Calculations on an O atom (bonded to 1 In, 1 Ga and 2 Zn; to 1 In, 1 Ga and 1 Zn without the defect; 3.09 Å from the defect) at interstitial H (charge -1; as a hydroxyl; nearest metals Ga at 2.5 Å, In at 2.6 Å, Zn at 2.8 Å, In at 3.0 Å and In at 3.1 Å) in amorphous InGaZnO₄ with a low mass density of 5.24 g cm⁻³ with HSE06 on r²SCAN geometries (remark: such values missed their lab check; a learned potential made the glass; metals trap two of the electrons, and in HSE06 such forms are almost never as stable as charge +1) yield a quadrupole coupling C_Q of ¹⁷O of 3.88 MHz.